N vacancy in the near-interface region of a SiO2/Si3N4 heterostructure, 6.2 Å into the amorphous Si3N4 from interface 2, at a site bonded to 3 Si / TASK (remark: one site in one model; the glass itself may hold the carrier; a nearby site is lower; a lower state of another sort isn't counted; includes a wider rearrangement of the stack; not converged with the cell's size; the same calculation in HSE06 missed its lab check) / transition level above valence band of amorphous Si3N4 (+3/+1) 0.13 eV